First-principles data

At the r²SCAN level, a (22-1) slab of Ba24CuSn7O40 (space group I-4) shows a surface energy of 0.62 J/m².
At the r2SCAN+rVV10 level, a (13-3) slab of AgSn2Sb3 (space group Cc) shows a surface energy of 0.57 J/m².
At the r²SCAN level, a (001) slab of CaNiAl4 (space group Pmma) shows an adsorption energy of H by r2SCAN of -0.74 eV, an adsorption energy of NH2 by r2SCAN of -1.31 eV and an adsorption energy of H less that of NH2 by r2SCAN of 0.57 eV.
According to r²SCAN, a (011) slab of Gd7Ni2Te2 (space group Imm2) (remark: on the first side of (011), next to Gd and Ni) has an energy of H2's fragments side by side in r2SCAN of -1.35 eV.
At the r2SCAN+U level, Cd2NiTeO6 (space group P21/c) shows a shear modulus of 68 GPa and a Young's modulus of 180 GPa.
At the the study of adsorption in HSE06+D4 (starting from r2SCAN+rVV10's structures) level, a (001) slab of CsNaTe (space group P4/nmm) shows an adsorption energy of H by HSE06+D4 of 1.64 eV.
According to r²SCAN, a (331) slab of C15 ScAl2 (space group Fd-3m) has a surface energy of 1.55 J/m².
At the r²SCAN level, Nb48Si15Sb (space group P1) shows a volume of 17.2 Å³ per atom.
At the r²SCAN level, Ca12PdV7O32 (space group P1) shows a formation energy of -2.89 eV per atom.
At the G₀W₀@r2SCAN, with spin-orbit coupling where it matters, at 300 K level, tetragonal BaO2 (space group I4/mmm) (start: r²SCAN, carriers: holes) shows a density-of-states mass of the holes by G0W0 of 3.99 mₑ.
According to HSE06, SrB4S7 (space group Pmn21) has a theoretical least direct gap of 3.87 eV and a theoretical band gap with spin-orbit coupling of 3.86 eV.
At the r2SCAN (on a learned potential's structures, which DFT didn't relax again where its forces were small, with any size correction from that potential's own relaxations) level, Sr3Sn2O7 (space group I4/mmm) (remark: here with no correction for the supercell's size) shows a migration barrier for interstitial Cu along the easiest path of 0.402 eV.
According to r²SCAN, K2Mo3O10 (space group C2/c) has a bulk modulus of 25 GPa.
According to r²SCAN, Y4Ga2N (space group I4/mmm) has a density of 5.18 g/cm³, an energy above competing phases of 83 meV/atom, a cohesive energy of 4.79 eV/atom and a states at Fermi level of 0.44 per eV per atom.
According to PBEsol, Ta4Mo3Ir (space group Im-3m) has a volume of 16.1 Å³ per atom.
At the r2SCAN+rVV10 level, Cs4TlBi3 (space group Pmm2) shows a magnetic moment of 0.00 μB per atom.